Simulation summary

## Hf3Pt4Zn2 (C2/m)
r2SCAN results
intraband plasma frequency: 3.27 eV
Fermi velocity vF (rms): 3.78 ×10⁵ m/s
product of resistivity and mean free path: 18.2 ×10⁻¹⁶ Ω m²
minimum plasma frequency: 2.78 eV
plasma frequency along the direction where it is highest: 3.78 eV
resistivity–mean free path product along the best axis: 13.4 ×10⁻¹⁶ Ω m²